According to r²SCAN on HSE06 geometries, interstitial C in beta-Si3N4 (P63/m) (charge +1, spin 1/2, about C1 symmetry, nucleus: N with 3 Si at 1.71 to 1.73 Å, 2.77 Å from the atom with the most spin) (remark: in a test radical the isotropic part was over 25% off the all-electron value) has a ¹⁴N isotropic hyperfine coupling constant of 6.50 MHz and a ¹⁴N anisotropic hyperfine constant b (A∥ = a + 2b) of 1.33 MHz.
At the DD-PBE0 on HSE06 geometries level, Al on Si's site next to a vacancy of N in Si2N2O (Cmc21) (charge +1, spin 1/2, about C1 symmetry, nucleus: N with 3 Si at 1.69 to 1.75 Å, 3.23 Å from the atom with the most spin) (remark: this charge is never the stable one; not fully relaxed) shows a ¹⁴N isotropic hyperfine coupling constant of 11.5 MHz, a ¹⁴N anisotropic hyperfine constant b (A∥ = a + 2b) of 4.71 MHz, a ¹⁴N nuclear quadrupole coupling constant of -1.83 MHz and a spin density integrated over the atom's Voronoi cell of 0.085 electrons.